Computed values

infinite-layer CuSrO2 was studied in r2SCAN+SOC, where its density of states within about 0.4 eV of the Fermi energy equals 0.183 states/eV per atom.

A neutral Ni vacancy in MnFe5CoNi (Immm) (32-atom cell) was studied in r2SCAN, where its density of states within about 0.4 eV of the Fermi energy equals 0.661 states/eV per atom, its spin polarisation of the electronic states near the Fermi level equals -49.78 %, its net magnetic moment of the simulation cell (spin only) equals 77.57 μB and its largest atomic spin magnetic moment equals 3.193 μB.

Within LDA, orthorhombic SnGe3 (Cmcm) is found to have a density of states within about 0.4 eV of the Fermi energy of 0.076 states/eV per atom.

Au substituting for Al in AlTa4C3 MAX phase (dopant: Au, 25%) was studied in r2SCAN+SOC, where its density of states within about 0.4 eV of the Fermi energy equals 0.311 states/eV per atom.

orthorhombic WP2 (Cmc21) was studied in HSE06, where its density of states within about 0.4 eV of the Fermi energy equals 0.125 states/eV per atom.

Within r2SCAN, a neutral Ni vacancy (next to 6 Ge, 4 Ni and 1 Pt) in trigonal PtNi5PdGe4 (P3m1) (33-atom simulation cell) is found to have a density of states within about 0.4 eV of the Fermi energy of 0.500 states/eV per atom.

Within r2SCAN, Mn6BSi2 (P-62m) is found to have a density of states within about 0.4 eV of the Fermi energy of 0.493 states/eV per atom, a spin polarisation of the electronic states near the Fermi level of -13.79 % and a largest atomic spin magnetic moment of 3.129 μB.

Cd substituting for Ga in rhombohedral AlGaPdLa (R3m) (1/8 substitution) was studied in vdW-DF2, where its density of states within about 0.4 eV of the Fermi energy equals 0.739 states/eV per atom.

P substituting for S (site 2 of 3) in enargite Cu3AsS4 (1/16 substitution) was studied in PBEsol, where its density of states within about 0.4 eV of the Fermi energy equals 0.281 states/eV per atom.

Within r2SCAN, a neutral Sn vacancy (11-fold site) in Ca2Pd3Sn2 (R3m) (28-atom cell) is found to have a density of states within about 0.4 eV of the Fermi energy of 0.461 states/eV per atom.

Within r2SCAN+rVV10, Pd substituting for Au in trigonal Zn3Au2 (P-3m1) (1/18 substitution) is found to have a density of states within about 0.4 eV of the Fermi energy of 0.326 states/eV per atom.

trigonal W5V2C2N5 (P3m1) was studied in HISS, where its density of states within about 0.4 eV of the Fermi energy equals 0.245 states/eV per atom.

Within PBEsol, Ga substituting for Zn in ZnSn2 (I4/mcm) (1 in 8) is found to have a density of states within about 0.4 eV of the Fermi energy of 0.437 states/eV per atom.

Within r2SCAN, Ga substituting for Sn in a sheet of ZrSnSe4 (25% Ga) is found to have a density of states within about 0.4 eV of the Fermi energy of 0.371 states/eV per atom.

A neutral Rh-on-Te antisite defect (site 1 of 3) in monoclinic PtRh3Te8 (C2/m) (36-atom simulation cell) was studied in HSE06, where its density of states within about 0.4 eV of the Fermi energy equals 0.411 states/eV per atom.

A neutral Ni-on-As antisite defect in gersdorffite-P213 (NiAsS) (24-atom simulation cell) was studied in v2-sregTM, where its density of states within about 0.4 eV of the Fermi energy equals 0.524 states/eV per atom, its spin polarisation of the electronic states near the Fermi level equals -14.41 %, its net magnetic moment of the simulation cell (spin only) equals 3.68 μB and its largest atomic spin magnetic moment equals 1.007 μB.

tetragonal ZnIr2V (P4/mmm) was studied in HSE12, where its density of states within about 0.4 eV of the Fermi energy equals 0.391 states/eV per atom.

Within r2SCAN, Ir substituting for Co (site 3 of 5) in trigonal CoRu (P3m1) (dopant: Ir, 6.67%) is found to have a density of states within about 0.4 eV of the Fermi energy of 0.981 states/eV per atom, a spin polarisation of the electronic states near the Fermi level of -14.82 %, a net magnetic moment of the simulation cell (spin only) of 24.57 μB and a largest atomic spin magnetic moment of 1.910 μB.

Within PBEsol, a neutral Ge-on-Ti antisite in HfTiGe (P4/nmm) (24-atom cell) is found to have a density of states within about 0.4 eV of the Fermi energy of 0.658 states/eV per atom.

A neutral Sr vacancy in tetragonal Sn4Ir4Sr3 (I-42m) (33-atom simulation cell) was studied in MS-PBEl, where its density of states within about 0.4 eV of the Fermi energy equals 0.513 states/eV per atom.

Within BEEF-vdW, a neutral Hf-on-Ti antisite defect (site 2 of 2) in monoclinic MoTi4HfN6 (C2/m) (36-atom simulation cell) is found to have a density of states within about 0.4 eV of the Fermi energy of 0.399 states/eV per atom.

Within BLYP, Cd substituting for Zn in tetragonal Mn2ZnTe4 (I41/amd) (1/4 substitution) is found to have a density of states within about 0.4 eV of the Fermi energy of 0.494 states/eV per atom, a spin polarisation of the electronic states near the Fermi level of 48.47 %, a net magnetic moment of the simulation cell (spin only) of 31.64 μB and a largest atomic spin magnetic moment of 4.017 μB.

Co substituting for Ni (12-fold site) in Ca3Ni7B2 (C2/m) (1 in 21) was studied in N12, where its density of states within about 0.4 eV of the Fermi energy equals 0.467 states/eV per atom.

Within WC, Sb substituting for Ta in cubic TaO (Pm-3m) (1/12 substitution) (remark: doubtful: the average over energy may be far from the value at the Fermi level itself, and can even change the other way) is found to have a density of states within about 0.4 eV of the Fermi energy of 0.301 states/eV per atom.

Within r2SCAN, P substituting for C (next to 6 Ta) in tetragonal VTa4C5 (I4/mmm) (1/25 substitution) (remark: doubtful: the cells may differ in a second way, such as a distortion that only some of them made, so their differences needn't come from the stated change) is found to have a density of states within about 0.4 eV of the Fermi energy of 0.386 states/eV per atom.

Within HSE06, As substituting for Ge in cubic AlTa6Ge (Pm-3) (1/4 substitution) is found to have a density of states within about 0.4 eV of the Fermi energy of 0.851 states/eV per atom.

Neutral O at an interstitial site in tetragonal Cr5V3 (P4/mmm) (32-atom simulation cell) was studied in r2SCAN+rVV10, where its density of states within about 0.4 eV of the Fermi energy equals 0.606 states/eV per atom.

Within HISS, a neutral Ir-on-Y antisite defect in rhombohedral ZnIr3Y2 (R-3m) (24-atom simulation cell) is found to have a density of states within about 0.4 eV of the Fermi energy of 0.546 states/eV per atom.

Within HSE12, In substituting for Au in tetragonal AuIrHf4 (P4/mmm) (dopant: In, 25%) is found to have a density of states within about 0.4 eV of the Fermi energy of 0.361 states/eV per atom.

Within PBEsol, trigonal RhLa6Sb2 (P31m) is found to have a density of states within about 0.4 eV of the Fermi energy of 1.171 states/eV per atom.

Pb substituting for Sn in hexagonal SnAu6Pd (P-6m2) (1/6 substitution) was studied in LDA, where its density of states within about 0.4 eV of the Fermi energy equals 0.325 states/eV per atom.

Within HSE06, monoclinic WV2Si3Ge3 (C2) is found to have a density of states within about 0.4 eV of the Fermi energy of 0.287 states/eV per atom and a mixing energy relative to V2WSi6 and V2WGe6 in the C222 structure of 31.55 meV per atom.